* NiZrH (No. 63), (150) slab, spin-restricted: r2SCAN meta-GGA work function φ 3.93 eV
* Au₃Th₂BaSi₃ (No. 187), (0001) slab: DFT (PBE) work function φ 1.64 eV
* Ca₅Si₃ (No. 140), (001) slab: r2SCAN meta-GGA work function φ 3.91 eV
* Ru₂DyLaSi₂ (No. 129), (001) slab: r2SCAN meta-GGA work function φ 2.31 eV
* Mg₂BaSi₂ (No. 139), (101) slab: DFT (PBE) work function φ 2.12 eV
* tetragonal yttrium dicarbide (No. 139), (110) slab: DFT (PBE) work function φ 2.58 eV
* dihafnium silicide (No. 140), (101) slab: r2SCAN meta-GGA work function φ 3.40 eV
* B2 PdSc, (211) slab: r²SCAN+rVV10 work function φ 3.45 eV
* BiHf₂Th (No. 63), (131) slab: r2SCAN meta-GGA work function φ 3.78 eV
* Pt₂CsP₂ (No. 139), (103) slab: r²SCAN+rVV10 work function φ 3.83 eV
* TaTi₂AgS₆ (No. 162), (0001) slab: r²SCAN+rVV10 work function φ 3.98 eV
* Ag₂Ba (No. 191), (10-11) slab: r2SCAN meta-GGA work function φ 2.74 eV